Simulation summary

Calculations on Zn5S2Se2Te (R3m) with AM05 yield a cell volume per atom of 22.4 Å^3/atom.
With HSE06, we obtain for MgAl2HfN4 (P2/m) a cell volume per atom of 9.6 Å^3/atom.